DFT results

Formula & Space group & Case & Method & Remark & Result \\
\hline
zinc-blende cadmium(II) sulfide & - & $\mathrm{Si_{Cd}}$ & r²SCAN & - & distance from the Si atom to its nearest neighbour, S (charge +2) 2.17 Å; displacement of the Si atom from the lattice site (charge +2) 0.01 Å \\
tungstenite (tungsten(IV) sulfide) & P6$_{3}$/mmc, hexagonal & $\mathrm{Si_{W}}$ & HSE06 & - & distance from the Si atom to its nearest neighbour, S (charge 0) 2.20 Å; displacement of the Si atom from the lattice site (charge 0) 0.54 Å; distance from the Si atom to its nearest neighbour, S (charge -1) 2.30 Å; displacement of the Si atom from the lattice site (charge -1) 0.04 Å; distance from the Si atom to its nearest neighbour, S (charge -2) 2.30 Å; displacement of the Si atom from the lattice site (charge -2) 0.02 Å \\
1T-HfS2 & P-3m1 & Si on Hf's site & HSE06 & this charge state isn't settled & distance from the Si atom to its nearest neighbour, S (charge +2) 2.13 Å; displacement of the Si atom from the lattice site (charge +2) 0.71 Å; distance from the Si atom to its nearest neighbour, S (charge 0) 2.33 Å; displacement of the Si atom from the lattice site (charge 0) 0.00 Å; distance from the Si atom to its nearest neighbour, S (charge -1) 2.36 Å; displacement of the Si atom from the lattice site (charge -1) 0.01 Å \\
3R-molybdenum(IV) sulfide & R3m, rhombohedral & $\mathrm{Si_{i}}$ & HSE06 & - & distance from the Si atom to its nearest neighbour, S (charge 0) 2.17 Å \\